Calculated properties

A15 Mo3Al by MGGAC (remark: doubtful: the average over energy may be far from the value at the Fermi level itself, and can even change the other way) -> DOS within ~0.2 eV of E_F 0.453 states/eV per atom
monoclinic C7H8N4S in P21, P = 2 GPa by RS-DDH -> calculated smallest valence-to-conduction band gap at the same k-point 4.676 eV